Simulation summary

crystal & space group & case & functional & remark & result \\
\hline
amorphous In-Zn-O with In:Zn = 1:1 & - & O atom (neighbours Zn at 1.84 Å (which has 4 O), Zn at 1.86 Å (4 O), In at 2.05 Å (5 O); 3.91 Å from the defect) at interstitial H (charge -1; as H on metal; nearest metals Zn at 1.6 Å, In at 2.0 Å, Zn at 2.4 Å, Zn at 2.7 Å and Zn at 3.1 Å) & HSE06 ΔSCF on r2SCAN geometries & not checked against measurements; a learned potential made the glass; usually not the lowest form at this charge; includes a lasting rearrangement of the glass; without the cell's charged background, about 0.2 eV higher per unit of positive charge & core-level O 1s binding-energy shift (relative to its element's mean in the defect-free film) -0.47 eV \\
w-aluminum nitride & - & nearest-neighbor Si_Al–Ti_Al pair, charge -1, C1 symmetry, local vibrational mode: the only one, mainly a stretch of N-Si & DFT-r2SCAN & - & isotope shift of the harmonic wavenumber (³⁰Si in place of ²⁸Si at the defect's Si) -6.8 cm-1; isotope shift of the harmonic wavenumber (¹⁵N in place of ¹⁴N at an N 1.68 Å from the defect's Si) -22.5 cm-1 \\
Ir(111) (clean surface) & - & surface Ir atom (bonded to H and 9 Ir; level with the adsorbate-free surface's top heavy atom; one of 2 alike) beside the adsorbed product of the step NMe2* → MeN=CH2* + H* (earlier: NMe2 is adsorbed alone), areal coverage of 0.98 per square nanometer & r2SCAN on r2SCAN+rVV10 geometries & the product may have lower forms & Bader charge of Ir (ground state) -0.03 e; Bader charge of Ir (with the core hole, counting its charge) -0.19 e; range of the initial-state Ir 4f7/2 shifts over the like atoms (highest less lowest) 0.09 eV \\
silicon-rich hydrogenated amorphous silicon nitride (SiN:H) with 13% H (modelled as Si52N56H16) & - & one He atom, at one cell's lowest site, centred 2.48 Å from the nearest atom of the undisturbed glass, closest contact He to H 2.51 Å & r2SCAN+rVV10 & not checked against measurements; the glass is a bond-switching model & solution energy (from the free gas, negative if bound) -0.03 eV; zero-point correction to the solution energy 0.02 eV \\
reaction Al(CH3CH(CH2)CH3)3* → Al(CH3CH(CH2)CH3)2* + CH3CH(CH2)CH3* on Al-terminated θ-CuAl2(001) precovered with 1.6 hfac per nm² & - & 1.83 nm² cell, hfac: hexafluoroacetylacetonate & RPBE//rev-vdW-DF2 & the surface itself rearranges; it may split as it lands; the barrier may be far too high, as the top wasn't joined to the reactant; no saddle, as the path falls straight to the products; the reactant is unbound in this method, so this means little & energy of the proposed path's top above the adsorbed reactant 1.45 eV \\
the aqueous cleavage of the Si-C bond of Si(OSiH3)2(OH)-CH3 (a cluster model of a low-k organosilicate) by two HF & - & 3 further explicit waters, etchant at 1 mol/L, its parts already together, associative path & r2SCAN-D4/SMD//B3LYP-D4 & this method missed its lab check; the change with temperature is unreliable & log10 of the Eyring rate per bond in s⁻¹ (80 °C, 1 mol/L of preassociated etchant) -12.0 \\
molybdenum (Mo) & Im-3m, cubic & rhenium atoms randomly occupying molybdenum lattice sites, defect-to-lattice-site ratio 25.0:100 & r2SCAN on PBEsol geometries & - & rough share of the projected density of states at the Fermi level (on Mo) 73 %; rough share of the projected density of states at the Fermi level (on Re) 27 % \\
c-boron nitride & - & Cr_B, spin-polarized, total moment 2 μB at charge state +1 and 3 μB at charge state 0 & DD-r2SCAN & such values missed their lab check & relaxation energy (charge +1, from the geometry of charge 0) 0.70 eV; Huang Rhys factor (charge +1, from the geometry of charge 0) 9.9; effective phonon energy (charge +1, along the +1/0 configuration coordinate) 62 meV; relaxation energy (charge 0, from the geometry of charge +1) 0.70 eV; Huang Rhys factor (charge 0, from the geometry of charge +1) 9.6; effective phonon energy (charge 0, along the +1/0 configuration coordinate) 64 meV \\
platinum dialuminide (PtAl2) & Fm-3m, cubic & vacancy-mediated migration of Cu, substitutional on the Al site, paired with an Al vacancy, chemical potentials limited by the elemental phases or spontaneous vacancy formation, competing compounds neglected & optB86b-vdW on r2SCAN geometries & the same calculation in r2SCAN missed its lab check; diffusion in real samples may be far faster & activation energy of diffusion with equilibrium vacancies (Pt-rich) 1.88 eV; activation energy of diffusion with equilibrium vacancies (Al-rich) 3.20 eV \\
aqueous H3PO4 etch reaction that breaks the Ga-O bond of [Ga(OH)3-OSi(OH)3]⁻ (Ga-silicate model cluster) & - & 3 added explicit waters, c(etchant) = 1 mol/L, via initial addition of the new group to the metal & r2SCAN-D4/SMD//B3LYP-D4 & this method missed its lab check; includes the metal's uptake of water; the metal may hold too few waters; forms with a further bridge, which can be much lower, were left out & Gibbs energy of the first intermediate relative to the separated reactants (with the bond whole and a new group other than water on the metal, 25 °C) -55.2 kJ/mol; Gibbs energy of the product complex relative to the separated reactants (25 °C) -42.0 kJ/mol \\
SiC & F-43m & Ga on Si's site at the C core of the Lomer edge dislocation, Burgers vector 1/2⟨110⟩, line along ⟨110⟩, glide plane (001), core structure: 5/7 ring, one defect per 12.3 Å of line & DFT-r2SCAN & the crystal between the cell's cores is strongly sheared & distance from Ga to its nearest atom (in the bulk, charge -1) 2.00 Å; Löwdin charge of Ga (in the bulk, charge -1) 0.53 e \\
calcium monosilicide (CaSi) & Cmcm, orthorhombic & nearest-neighbor O_i–Vac_Ca pair, in a hole beside the vacant site & DFT-r2SCAN & not checked against measurements & formation energy relative to that of another arrangement of the same pair -0.47 eV; formation energy relative to that of O's most stable site (extreme Ca-rich limit, where a native defect costs no energy) 3.17 eV; formation energy relative to that of O's most stable site (extreme Si-rich limit, where a native defect costs no energy) 0.04 eV; formation energy relative to that of O's most stable site (chemical potentials midway between their two extremes) 1.33 eV \\
Zr-doped layered hexagonal AlN with charge-compensating cation vacancies (Zr on 6.25%, vacancies on 2.08% of cation sites), layers held flat & - & in-plane lattice fixed to that of wurtzite (0001) at +2% biaxial strain, one Al44Zr3N48 special quasirandom structure & DFT (LDA) & not checked against measurements & energy relative to the wurtzite film 166.4 meV per formula unit \\
amorphous Ga-Zn-O with Ga:Zn = 1:1 & - & O atom (bonded to 2 Ga and 1 Zn; 3.96 Å from the defect) at interstitial H (charge +1; as a hydroxyl; nearest metals Ga at 2.4 Å, Zn at 2.6 Å, Ga at 2.7 Å, Zn at 2.9 Å and Ga at 3.1 Å) & DFT-r2SCAN & not checked against measurements; a learned potential made the glass; without the cell's charged background, about 0.2 eV higher per unit of positive charge; with the core hole its sign may differ & initial-state O 1s binding-energy shift (relative to its element's mean in the defect-free film) 0.17 eV; initial-state O 1s binding-energy shift (relative to the same atom without the defect) 0.09 eV \\
fluorinated (111)-oriented bixbyite In2O3 surface with 3.4 μ-F per nm² & - & C atom (in C5HF6O2; bonded to O and 2 C; one of 2 alike) of reacted hexafluoroacetylacetone (enol) (split into C5HF6O2 (on In) and H (on O)), areal coverage of 0.56 per square nanometer & r2SCAN ΔSCF on r2SCAN+rVV10 geometries & not checked against measurements; other products may be lower; less sure, as electrons probably drifted into a level that the hole pulls down & core-level C 1s binding-energy shift (relative to C bonded to O and 2 C in gaseous Hhfac, a mean over 2 such atoms) -1.35 eV; final-state (screening) part of the C 1s shift (relative to C bonded to O and 2 C in gaseous Hhfac, a mean over 2 such atoms) -1.43 eV \\
the reaction RhH(CO)4* → Rh(CO)4* + H* on Rh(111) precovered with 9.9 H per nm² & - & 1.01 nm² cell & harmonic transition-state theory on RPBE//rev-vdW-DF2 & may be too fast, as any rise to the separated fragments isn't counted & log10 of the reaction probability per collision from the gas (300 °C, if the layer doesn't block it) 0.0 \\